{"compound": "SiGe (F-43m) at a substitutional Al doping level of 7.3×10²⁰ cm⁻³ (Si-site dopant fraction x = 3.12%)", "system": "non-SOC calculation, ordered alloy host at its undoped r2SCAN lattice constants, periodic neutral impurity array", "method": "TASK on r2SCAN geometries", "remark": "not checked against measurements", "Ω_cell × rms hole–dopant matrix element Mkk′ for k and k′ 0.57 Å⁻¹ apart at 0.34 eV from the band edge [eV Å³]": 68}
{"compound": "Pt-Hg compound PtHg₂", "space_group": "P4/mmm", "method": "PBEsol + Boltzmann transport with electron-phonon scattering", "remark": "the same calculation in r2SCAN missed its lab check; the lattice has imaginary phonons at 295 K in one or more functionals", "a-axis phonon-limited resistivity at 295 K [μΩ·cm]": 6.86, "ρc(295 K), phonon-limited [μΩ·cm]": 12.4, "electron-phonon resistivity ρe-ph at 295 K (inverse of the orientationally averaged conductivity) [μΩ·cm]": 8.07, "electron mean free path at 295 K, ρλ/ρph [nm]": 16.2}
{"compound": "HfSiO₄ (hafnium(IV) silicate)", "space_group": "I4₁/amd", "system": "complex of a N dopant on an O site and a missing O atom, charge -1, atom: O with 1 Si at 1.64 Å and 2 Hf at 2.08 to 2.29 Å, 2.5 Å from the defect", "method": "PBEsol ΔSCF on r2SCAN geometries", "remark": "such values missed their lab check", "O 1s binding energy shift with respect to the pristine bulk [eV]": -0.64}
{"compound": "gaseous Si(O)H(OH)", "system": "name: hydrido(hydroxo)oxosilicon", "method": "r2SCAN-D4//ωB97X-D3(BJ)", "remark": "not checked against measurements", "vertical ionisation energy (VIE) [eV]": 10.90, "adiabatic ionization energy [eV]": 10.41, "adiabatic EA [eV]": 0.68, "vertical detachment energy of the anion [eV]": 1.66}
{"compound": "ZrBr (zirconium(I) bromide)", "space_group": "R3̄m", "method": "r2SCAN + Boltzmann transport with electron-phonon scattering", "remark": "this method missed its lab check; without dispersion, so weakly bound layers or chains may lie too far apart; its Fermi surface is small, so slight doping could change this greatly; it has a gap, or nearly one, in some functional, so may be no metal; may not be converged", "a-axis phonon-limited resistivity at 295 K [μΩ·cm]": 404, "ρc(295 K), phonon-limited [μΩ·cm]": 132000, "electron-phonon resistivity ρe-ph at 295 K (inverse of the orientationally averaged conductivity) [μΩ·cm]": 605, "electron mean free path at 295 K, ρλ/ρph [nm]": 4.30}
{"compound": "amorphous MoO3 with 4.1 OH per nm² (a model of molybdenum's native oxide)", "system": "reaction butanal → C4H7O* + H* (as an enolate), 1.46 nm² cell", "method": "optB88-vdW//r2SCAN+rVV10", "remark": "r2SCAN+rVV10 missed its lab check on barriers; one patch of a glass that a learned potential made", "activation energy from the adsorbed state [eV]": 1.36, "transition-state energy relative to the separated reactants [eV]": 0.20}
{"compound": "CH₃C(CH)C(CH)CH₃(ads) → CH₃C(C)C(CH)CH₃(ads) + H(ads) on the Ru(101̄1) surface", "method": "RPBE//rev-vdW-DF2", "remark": "not checked against measurements", "ΔrE for separately adsorbed species [eV]": -0.66}
{"compound": "N on O's site in amorphous In-Ga-Zn oxide (In:Ga:Zn = 1:2:1)", "system": "at an O site originally bonded to Ga at 1.88 Å, Ga at 1.93 Å, Ga at 1.98 Å", "method": "DFT-HSE06", "remark": "a learned potential made the glass; not checked against measurements, and a related check on crystals missed; a single hole may be bound too weakly; one site in one model; includes a lasting rearrangement of the glass", "effective U of the defect [eV]": -0.59}
{"compound": "polar orthorhombic (Pca21) HfO2", "system": "(011) film at -1% biaxial strain, uniform polarization reversal with the polar and spacer layers swapping roles", "method": "r2SCAN+rVV10", "mean anion displacement between the two polarization states, relative to the cations [angstrom]": 0.584, "path-averaged Z* per anion [e]": -1.96}
{"compound": "otherwise Cl-covered Si(001)-2×1", "system": "reaction Si(SiH3)4(g) → Si(SiH3)3* + SiH3* (dissociative adsorption) at the two atoms of one dimer (bare Si and bare Si), 2.36 nm² cell", "method": "HSE06-D3(BJ)//r2SCAN+rVV10", "remark": "its k-points omit Γ, so the gap may be too wide", "calculated HOMO–LUMO gap of the thin slab before reaction (including surface states) [eV]": 1.56, "vacuum-referenced highest occupied level of the unreacted slab [eV]": -6.31, "lowest unoccupied eigenvalue of the slab prior to the step (E_vac = 0) [eV]": -4.75, "calculated energy gap of the thin slab including surface states at the reaction's saddle point [eV]": 1.47, "calculated E_gap (thin slab, incl. surface states, products adsorbed) [eV]": 2.28}
{"compound": "disordered fcc Cu₀.₉₁₇Mg₀.₀₈₃ alloy", "method": "DFT-r2SCAN", "lattice constant a [angstrom]": 3.625, "mean Cu-Cu bond length [angstrom]": 2.554, "average Cu-Mg bond length, d_avg [angstrom]": 2.613, "mean Mg-Mg bond length [angstrom]": 2.770}
{"compound": "zinc-blende AlAs", "space_group": "F-43m", "system": "interstitial Si, charge +2, no free-carrier scattering, 1e20 defects/cm³", "method": "r2SCAN + T-matrix and Boltzmann transport", "remark": "this method missed its lab check on dopants that give free carriers; the defect's scattering is probably a little low", "average phonon-defect scattering rate at 0.5 THz due to force-constant changes only [ns⁻¹]": 0.046, "average phonon-defect scattering rate at 1 THz due to force-constant changes only [ns⁻¹]": 1.2, "average phonon-defect scattering rate at 1.5 THz due to force-constant changes only [ns⁻¹]": 28, "average phonon-defect scattering rate at 2 THz due to force-constant changes only [ns⁻¹]": 190, "average phonon-defect scattering rate at 3 THz due to force-constant changes only [ns⁻¹]": 89, "average phonon-defect scattering rate at 4 THz due to force-constant changes only [ns⁻¹]": 73}
{"compound": "one Co atom on an ideal, vacancy-free hexagonal bilayer SiO₂ film (free-standing)", "system": "at its final position after adsorption", "method": "r2SCAN+rVV10", "remark": "this method missed its lab check", "atom-to-midplane distance of the sheet [angstrom]": 0.68}
{"compound": "H⁺ fragment ion production via e⁻ + PHF → PF + H⁺ + 2e⁻ in the gas phase", "method": "B2GP-PLYP-D3(BJ)//ωB97X-D3(BJ)", "remark": "not checked against measurements", "thermochemical onset at 0 K [eV]": 16.57}
{"compound": "gaseous Ca(O2CH)2", "system": "name: bis(formato)calcium", "method": "ωB97X-D3(BJ)", "Hirshfeld charge of the calcium atom [e]": 0.89, "Hirshfeld charge on each formato ligand [e]": -0.45}
{"compound": "gas-phase reaction Al(dmap)(CH3)2 → Al(CH3N(CH3)CHCH(CH3)O)(CH3) + CH4", "system": "dmap: 1-dimethylamino-2-propoxide", "method": "transition-state theory on ωB97M-V//PBE0-D3(BJ) with Lindemann falloff", "remark": "this method missed its lab check on main-group rates", "log10(k/s⁻¹) at 300 °C and 100 Pa N₂": -11.1}
{"compound": "α-cristobalite SiO₂ cut along the (101) plane and hydroxylated to 4.9 Q³ Si–OH groups per nm²", "system": "etch step (*O)SiF3 + H2O(g) → *OH + SiF3(OH)(g) (H2O breaking the last Si-O back bond), simulation box with 1.63 nm² in-plane area", "method": "transition-state theory on HSE06-D3(BJ)//r2SCAN+rVV10 with a CCSD(T) cluster correction", "remark": "r2SCAN+rVV10 missed its lab check on barriers", "decadic logarithm of the barrier-crossing frequency per vacant site in s⁻¹ from the gas at 1 Torr and 25 °C": -14.3, "decadic logarithm of the barrier-crossing frequency per vacant site in s⁻¹ from the gas at 1 Torr and 250 °C": -7.7, "decadic logarithm of the barrier-crossing frequency per vacant site in s⁻¹ from the gas at 1 Torr and 600 °C": -4.1, "decadic logarithm of the barrier-crossing rate constant in s⁻¹ from the adsorbed state at 25 °C": -11.3, "decadic logarithm of the barrier-crossing rate constant in s⁻¹ from the adsorbed state at 250 °C": -1.4, "decadic logarithm of the barrier-crossing rate constant in s⁻¹ from the adsorbed state at 600 °C": 3.8}
{"compound": "pair of neutral Si and S atoms in vacuum", "system": "lowest-energy spin-unrestricted solution found", "method": "scalar-relativistic r2SCAN", "net number of unpaired electrons at 0.125 Å": 0.00, "net number of unpaired electrons at 0.15 Å": 0.00, "net number of unpaired electrons at 0.2 Å": 0.00, "net number of unpaired electrons at 0.25 Å": 0.00, "net number of unpaired electrons at 0.3 Å": 2, "net number of unpaired electrons at 0.35 Å": 2}
{"compound": "surface reaction CH₃CH_ads → CH₃C_ads + H_ads on IrAl(110), Al/Ir termination", "method": "r2SCAN+rVV10//rev-vdW-DF2", "remark": "not checked against measurements", "ΔrE for separately adsorbed species [eV]": -0.58}
{"compound": "2H-molybdenum(IV) selenide", "system": "B dopant on a Mo site, using elemental reference phases for the atomic chemical potentials", "method": "DFT-HSE06", "remark": "a lower state may be missing; a hybrid suits this metal reservoir poorly; not checked against measurements", "defect formation energy E^f for a mid-gap Fermi level [eV]": 4.93, "most stable charge state with the Fermi level at midgap [e]": -1, "formation energy in the 0 charge state with the Fermi level at the valence band maximum [eV]": 5.11, "formation energy in the -1 charge state with the Fermi level at the valence band maximum [eV]": 5.64}
{"compound": "Br⁻ + InF dissociation channel of isolated InFBr⁻", "method": "ωB97M-V//ωB97X-D3(BJ)", "remark": "not checked against measurements", "ΔE_diss(0 K) [eV]": 1.22}
{"compound": "MoOBr(ads) → MoBr(ads) + O(ads) on the Mo(111) surface", "method": "rev-vdW-DF2", "transition-state Mo–O bond length for the bond being broken [angstrom]": 2.96, "imaginary frequency of the transition state (magnitude, rigid slab) [cm^-1]": 101, "q_ads(TS), net Bader charge [e]": -1.38, "ZPE(TS) − ZPE(reactant state) [eV]": -0.02}
{"compound": "amorphous-phase InGaZnO₄", "system": "H atom (of a hydroxyl; nearest O at 0.963 and 2.54 Å; its O has In at 2.12 Å (which has 6 O), In at 2.13 Å (6 O)) at interstitial H (charge +1; as a hydroxyl; nearest metals In at 2.6 Å, In at 2.7 Å, Ga at 3.0 Å, Ga at 3.0 Å and Zn at 3.4 Å)", "method": "LAK on r2SCAN geometries", "remark": "such values missed their lab check, which had only other elements; a learned potential made the glass", "²H NMR quadrupolar coupling parameter C_Q [MHz]": 0.312, "η (EFG)": 0.07}
{"compound": "LaF₃(0001) surface", "system": "ligand transfer F* + AlCl(CH3)2 → CH3* + AlFCl(CH3), which hands CH3 to a top La atom (originally bonded to 9 F), periodic surface cell, 1.33 nm² in area", "method": "transition-state theory on HSE06-D3(BJ)//r2SCAN+rVV10", "remark": "r2SCAN+rVV10 missed its lab check on barriers; a higher saddle may lie on the way; a lower path may exist; the products lie above the transition state", "common logarithm of the elementary-step rate constant in s⁻¹ at 150 °C, referenced to the adsorbed state": -14.5, "common logarithm of the elementary-step rate constant in s⁻¹ at 250 °C, referenced to the adsorbed state": -9.4, "common logarithm of the elementary-step rate constant in s⁻¹ at 350 °C, referenced to the adsorbed state": -6.0}